First-principles data

Formula, Symmetry, System, Theory, Remark, Result
Ca2HgBr6, C2/m, "two-dimensional structure, 4 layers thick", HSE06+D3(BJ), -, ionisation energy 7.86 eV
ThAsS, P4/nmm, "V(As)^0, 24-atom supercell, referenced to the pure elements", PET-MAD-S 1.6 (machine-learned potential), -, formation energy 1.82 eV
Ta5Rh4Pt, P4/mmm, -, DFT (LDA), -, electronic density of states near the Fermi level (within about 0.2 eV) 0.728 states/eV per atom
CsSiTe3, Cc, "I(Te) (site 2 of 6), 1 in every 24 substituted", hybrid DFT (HSE06), -, cell length a 8.721 Å; b 14.21 Å; lattice constant c 13.67 Å; average distance from the impurity site to its closest neighbour 2.517 Å; ΔV/V (per-atom volumes) 1.080 %
W3Cr, Fm-3m, -, DFT-PBEsol, -, single-crystal elastic constant C44 132.0 GPa; ν (Hill average) 0.297; longitudinal sound velocity v_l (polycrystalline) 5.414 km s⁻¹; transverse sound velocity v_t of the polycrystalline aggregate 2.909 km s⁻¹; elastic-constant Debye temperature T_D 395.1 K
Au4Cu3In, C2/m, "Cu(In)^0, 32 atoms per supercell", hybrid DFT (HSE06), -, electronic density of states near the Fermi level (within about 0.4 eV) 0.258 states/eV per atom
Al2BP2As(11-20) slab, P3m1, thickness t = 5.5 Å, hybrid DFT (HSE06), -, CBM depth below vacuum 5.14 eV
NiAs-type BaO, P63/mmc, "Lu substituting for Ba, 12.5% Lu", vdW-DF-cx, doubtful, net spin magnetic moment per cell 0.347 μ_B; maximum atom-resolved spin moment 0.061 μ_B